Computed values

With DFT-HSE06, we obtain for the Mg_{In}–C_{P} complex in indium phosphide (InP) (remark: the host may rearrange around C_P–Mg_In(+2)) a binding energy of the complex (isolated defects minus complex) for Fermi level at the valence band maximum of 0.21 eV. Calculations on Li_{Mg} in MgCdO2 in No. 160 with r2SCAN with HSE06 band edges (remark: further charges may be stable) yield a zero-phonon energy for electron capture at a centre of charge 0 of 1.39 eV, a reorganization energy for electron capture by the q = 0 defect of 0.80 eV, an average vibrational quantum for electron capture by a centre of charge 0 of 49 meV, a lower-bound estimate of the Huang–Rhys parameter S for electron trapping in charge state 0 of 16.4, a classical nonradiative multiphonon (NMP) barrier for electron capture in charge state 0 of 0.11 eV and a luminescence band maximum for radiative capture of an electron by the defect with charge 0 of 0.60 eV. Calculations on a random alloy of AgIn0.25Bi0.75Se2 in R-3m with DFT-r2SCAN yield a heat of mixing of -3.4 meV per atom, an alloy interaction parameter of -0.073 eV per shared site, a mass density of 7.73 g/cm3 and a (V − V_Vegard)/V_Vegard of -0.2 %. With DFT-HSE06, we obtain for the Ge_{Zr}–Al_{Zr} complex in baddeleyite (zirconia) (remark: the host may rearrange around Al_Zr–Ge_Zr(+1)) a binding energy of the complex (isolated defects minus complex) for (Al_{Zr}–Ge_{Zr})^{•} formed from Al_{Zr}^{×} + Ge_{Zr}^{•} of 0.56 eV. With DFT-r2SCAN, we obtain for the Sr4Hf3SnO12(001) surface in No. 2 (Sr2O2 termination above 2 O and HfSn, from the bulk band edges) an E_vac − E_CBM of -0.49 eV. Calculations on the TmNiGe(100) surface in No. 62 (Tm termination above NiGe) with DFT-r2SCAN yield an out-of-plane displacement of outer thulium atoms (positive away from the slab centre) of -0.24 Å. Calculations on H_{i} in K2(OH)Br in No. 11 with DD-RSH-CAM yield a charge-state transition level (+/-) referenced to the VBM of 6.01 eV and a charge-state transition level (+/-) under the CBM of 1.70 eV. Calculations on Se_{Br} in Pb2(BO3)Br in No. 150 (under the most favorable growth conditions for the defect) with r2SCAN with HSE06 band edges yield a charge-state +3 formation energy (EF at the VB maximum) of -0.35 eV, a charge-state +2 formation energy (EF at the VB maximum) of 0.17 eV, a charge-state +1 formation energy (EF at the VB maximum) of 0.36 eV, a charge-state 0 formation energy (EF at the VB maximum) of 1.24 eV and a charge-state -1 formation energy (EF at the VB maximum) of 2.58 eV. With r2SCAN+rVV10 with HSE06 band edges, we obtain for F_{S} in Mg2Ga2SeS4 in No. 164 (Wyckoff position 2d (1/3, 2/3, 0.81)) a zero-phonon energy for electron capture at a centre of charge 0 of 0.53 eV, a reorganization energy for electron capture by the q = 0 defect of 0.73 eV, an average vibrational quantum for electron capture by a centre of charge 0 of 32 meV, a lower-bound estimate of the Huang–Rhys parameter S for electron trapping in charge state 0 of 22.6 and a classical nonradiative multiphonon (NMP) barrier for electron capture in charge state 0 of 0.01 eV. Calculations on Ge on Al's site next to a vacancy of N in wurtzite AlN in P63mc with DFT-HSE06 yield a M_tot (q = +3) of 1 μ_B, a M_tot (q = +2) of 0 μ_B, a M_tot (q = +1) of 1 μ_B, a M_tot (q = 0) of 0 μ_B and a M_tot (q = -2) of 0 μ_B. With DFT-HSE06, we obtain for Sc_{C} in 4H-silicon carbide (Wyckoff position 2b at (1/3, 2/3, 0.44)) (remark: further charges may be stable) a charge-state transition level (0/-) referenced to the VBM of 2.94 eV and a charge-state transition level (0/-) under the CBM of 0.20 eV. When SiC (6H, P63mc) is measured, the defect level above the valence band is 0.24 eV (for Sc, acceptor) and the defect level above the valence band is 0.24 eV (for Sc, acceptor, first of two levels, thermal ionisation energy). Calculations on TiICl2 in No. 2 with r2SCAN+U+rVV10 yield a monolayer ionization potential of 6.50 eV, a monolayer EA of 4.78 eV, a net moment μ_net of the free-standing layer of 1 μB per formula unit, a layer thickness d (between outermost atomic centres) of 3.30 Å, a bulk layer spacing d of 6.36 Å and a closest interlayer contact distance of 3.87 Å.